Calculated properties

At the r2SCAN level, ZrMg5 [C2/m] shows an average Bader volume of Mg of 14.9 Å^3 and an average Bader volume of Zr of 60.1 Å^3.

At the r2SCAN level, TaHfCa2As4 [P2/m] shows an average Bader volume of Ca of 13.5 Å^3, an average Bader volume of Hf of 14.2 Å^3, an average Bader volume of Ta of 15.4 Å^3 and an average Bader volume of As of 29.6 Å^3.

At the r2SCAN level, Cu3Al [P63/mmc] shows an average Bader volume of Cu of 13.7 Å^3 and an average Bader volume of Al of 7.2 Å^3.

At the r2SCAN level, MoNdBO6 [P21/c] shows an average Bader volume of Nd of 16.0 Å^3, an average Bader volume of Mo of 10.1 Å^3, an average Bader volume of B of 1.4 Å^3 and an average Bader volume of O of 14.1 Å^3.

According to r²SCAN+rVV10, RbNaMg2Br6 [C2/c] has an average Bader volume of Rb of 28.6 Å^3, an average Bader volume of Na of 10.2 Å^3, an average Bader volume of Mg of 6.6 Å^3 and an average Bader volume of Br of 47.0 Å^3.

According to r²SCAN+rVV10, ZrGeF6 [P2/c] has an average Bader volume of Zr of 9.3 Å^3, an average Bader volume of Ge of 15.9 Å^3 and an average Bader volume of F of 13.1 Å^3.

At the r2SCAN level, Al2Pt4Ni3 [C2/m] shows an average Bader volume of Ni of 11.0 Å^3, an average Bader volume of Pt of 19.2 Å^3 and an average Bader volume of Al of 4.9 Å^3.

At the r2SCAN level, TlLi [Cmce] shows an average Bader volume of Li of 4.2 Å^3 and an average Bader volume of Tl of 40.3 Å^3.

According to r2SCAN, Zn3PtBa2 [Fmmm] has an average Bader volume of Ba of 28.4 Å^3, an average Bader volume of Pt of 32.8 Å^3 and an average Bader volume of Zn of 24.2 Å^3.

At the r²SCAN+rVV10 level, ZrRb2IBr5 [I4mm] shows an average Bader volume of Rb of 29.9 Å^3, an average Bader volume of Zr of 12.7 Å^3, an average Bader volume of I of 46.1 Å^3 and an average Bader volume of Br of 38.9 Å^3.

At the r2SCAN level, Au2Cu6Mn [C2/m] shows an average Bader volume of Mn of 10.7 Å^3, an average Bader volume of Cu of 11.8 Å^3 and an average Bader volume of Au of 18.8 Å^3.

According to r2SCAN, Ga3PdMg6 [P21/m] has an average Bader volume of Mg of 7.2 Å^3, an average Bader volume of Pd of 37.2 Å^3 and an average Bader volume of Ga of 34.8 Å^3.

At the r2SCAN level, SnZnSr [P63/mmc] shows an average Bader volume of Sr of 21.1 Å^3, an average Bader volume of Zn of 23.4 Å^3 and an average Bader volume of Sn of 40.2 Å^3.

At the r2SCAN level, WPd2Cu [P4/mmm] shows an average Bader volume of W of 14.2 Å^3, an average Bader volume of Pd of 15.4 Å^3 and an average Bader volume of Cu of 11.5 Å^3.

At the r²SCAN+rVV10 level, Ta2Cu3Fr3S8 [C2] shows an average Bader volume of Fr of 41.4 Å^3, an average Bader volume of Cu of 13.9 Å^3, an average Bader volume of Ta of 13.9 Å^3 and an average Bader volume of S of 31.1 Å^3.

According to r²SCAN+rVV10, SrRb2Cl6 [C2/m] has an average Bader volume of Rb of 28.1 Å^3, an average Bader volume of Sr of 19.6 Å^3 and an average Bader volume of Cl of 33.9 Å^3.

At the r2SCAN level, Rh4SrGe6 [I-42m] shows an average Bader volume of Sr of 16.9 Å^3, an average Bader volume of Rh of 18.1 Å^3 and an average Bader volume of Ge of 17.9 Å^3.

At the r²SCAN+U level, ScGaCr2O6 [R3] shows an average Bader volume of Sc of 8.3 Å^3, an average Bader volume of Ga of 7.3 Å^3, an average Bader volume of Cr of 7.8 Å^3 and an average Bader volume of O of 11.8 Å^3.

At the r²SCAN+rVV10 level, Ag2RaGeSe4 [I222] shows an average Bader volume of Ag of 22.9 Å^3, an average Bader volume of Ra of 30.8 Å^3, an average Bader volume of Ge of 15.1 Å^3 and an average Bader volume of Se of 31.7 Å^3.

At the r2SCAN level, Co2CsAs2 [I4/mmm] shows an average Bader volume of Cs of 32.5 Å^3, an average Bader volume of Co of 12.9 Å^3 and an average Bader volume of As of 24.5 Å^3.

At the r2SCAN level, LaMgAuIn [F-43m] shows an average Bader volume of La of 22.4 Å^3, an average Bader volume of Mg of 8.1 Å^3, an average Bader volume of Au of 34.0 Å^3 and an average Bader volume of In of 33.7 Å^3.

According to r2SCAN, Fe15Si [Pm-3m] has an average Bader volume of Fe of 11.5 Å^3 and an average Bader volume of Si of 13.9 Å^3.

According to r2SCAN, TiInCuSe3 [Cmcm] has an average Bader volume of Cu of 12.7 Å^3, an average Bader volume of In of 24.9 Å^3, an average Bader volume of Ti of 10.1 Å^3 and an average Bader volume of Se of 27.3 Å^3.

According to r2SCAN, Zn6Au3Ir [P21/m] has an average Bader volume of Ir of 19.7 Å^3, an average Bader volume of Au of 20.0 Å^3 and an average Bader volume of Zn of 11.8 Å^3.